We ran hybrid DFT (HSE06) on Np2NaCl8 (P-1, No. 2) and found that its calculated minimum vertical gap between the valence and conduction bands is 0.44 eV.